Task: estimate the MACE-MPA-0 (machine-learned potential) result for tetragonal PtNiGeSi (110) in No. 99 (7.0 Å slab).
Answer: surface energy 0.78 J/m2

Q: What does PBEsol give for the (010) surface of SnSiO4 in Cmmm (9.7 Å film)?
A: The surface energy is 1.35 J/m2.

Task: estimate the SevenNet-0 (machine-learned potential) result for the (112̄0) face of trigonal lanthanum yttrium lutetium oxide (La₂YLuO₆) in No. 156 (3.8 Å slab).
Answer: surface energy 0.86 J/m2

Task: estimate the PBE result for monoclinic PdNiGeSi (010) in No. 11 (5.2 Å slab) (remark: doubtful: it includes the strain energy of another functional's geometry).
Answer: surface energy 1.45 J/m2

Q: What does PBE give for tetragonal intermetallic TiRuNiAl (110) in No. 99 (8.6 Å slab) (remark: doubtful: it includes the strain energy of another functional's geometry)?
A: The surface energy is 1.85 J/m2.

In the lab, TiO2 (rutile, P42/mnm) shows a mean surface energy of 2.2 J/m² (anhydrous surface).
Task: estimate the PBEsol result for the (112̄0) face of hexagonal titanium oxide (TiO₂) in No. 180 (6.7 Å slab).
Answer: surface energy 0.55 J/m2

Q: What does PBE+D3 give for beta-BeO (001) (9.4 Å slab) (remark: doubtful: it includes the strain energy of another functional's geometry)?
A: The surface energy is 2.12 J/m2.

Q: What does optB88-vdW give for the (010) face of orthorhombic tantalum vanadium carbide (Ta₂VC₃) in No. 71 (8.7 Å slab) (remark: doubtful: it includes the strain energy of another functional's geometry)?
A: The surface energy is 1.63 J/m2.

Q: What does MACE-MPA-0 (machine-learned potential) give for the (0001) surface of GaAlO3 in R-3 (17.9 Å film)?
A: The surface energy is 1.01 J/m2.

Task: estimate the PBEsol result for the (100) face of orthorhombic palladium nickel germanide (PdNiGe₂) in No. 31 (3.6 Å slab) (remark: doubtful: it includes the strain energy of another functional's geometry).
Answer: surface energy 1.31 J/m2

Q: What does r2SCAN give for the (010) surface of SrPb in Cmcm (12.4 Å film) (remark: doubtful: it includes the strain energy of another functional's geometry)?
A: The surface energy is 0.36 J/m2.

Q: What does LDA give for the (010) face of orthorhombic hafnium tungsten oxide (HfWO₄) in No. 65 (10.4 Å slab) (remark: doubtful: it includes the strain energy of another functional's geometry)?
A: The surface energy is 1.22 J/m2.

In the lab, Mo (bcc, Im-3m) shows a mean surface energy of 2.2 J/m².
Task: estimate the LDA result for Mo (111) (12.8 Å slab) (remark: doubtful: it includes the strain energy of another functional's geometry).
Answer: surface energy 3.61 J/m2

Task: estimate the PBEsol+D3(BJ) result for the (100) face of orthorhombic indium aluminum antimonide (InAl₂Sb₃) in No. 44 (6.7 Å slab) (remark: doubtful: it includes the strain energy of another functional's geometry).
Answer: surface energy 0.84 J/m2

Q: What does PW91 give for the (100) face of orthorhombic tantalum oxide (Ta₂O₅) in No. 65 (7.7 Å slab) (remark: doubtful: it includes the strain energy of another functional's geometry)?
A: The surface energy is 0.66 J/m2.

Task: estimate the PBE result for rock-salt PbSe (110) (6.6 Å slab).
Answer: surface energy 0.50 J/m2

Task: estimate the MACE-MPA-0 (machine-learned potential) result for Bh CoPt (112̄0) in No. 187 (5.4 Å slab).
Answer: surface energy 1.98 J/m2

Task: estimate the EAM (force field) result for monoclinic intermetallic Ni₃Al₄ (001) in No. 12 (13.6 Å slab).
Answer: surface energy 1.64 J/m2

Q: What does PBEsol give for the (001) surface of rock-salt ZrN in Fm-3m (18.2 Å film)?
A: The surface energy is 1.58 J/m2.

Q: What does PET-OMat-S (machine-learned potential) give for the (101) face of tetragonal lithium tungsten oxide (Li₄WO₄) in No. 87 (5.9 Å slab)?
A: The surface energy is 0.44 J/m2.

Task: estimate the PBE result for C54 TiGe₂ (100) in No. 70 (5.0 Å slab) (remark: doubtful: it includes the strain energy of another functional's geometry).
Answer: surface energy 1.40 J/m2

Task: estimate the LAK result for the (100) face of tetragonal indium gallium arsenide (In₂GaAs₃) in No. 119 (8.3 Å slab) (remark: doubtful: it includes the strain energy of another functional's geometry).
Answer: surface energy 0.57 J/m2

Task: estimate the r2SCAN result for orthorhombic intermetallic TiAl₂ (001) in No. 63 (3.8 Å slab) (remark: doubtful: it includes the strain energy of another functional's geometry).
Answer: surface energy 1.83 J/m2

Experiment gives the (110) surface of GaAs (F-43m) a surface energy of 0.86 J/m² (zinc-blende, (110) face).
Task: estimate the PBE result for the (110) face of gallium arsenide (GaAs) (6.0 Å slab) (remark: doubtful: it includes the strain energy of another functional's geometry).
Answer: surface energy 0.60 J/m2